Calculated properties

FePd in R-3m / revPBE / magnetic moment per atom 1.62 μ_B/atom; vs measured: FePd (disordered fcc, Fm-3m): saturation moment per atom 1.5 μB (298 K, atomically disordered)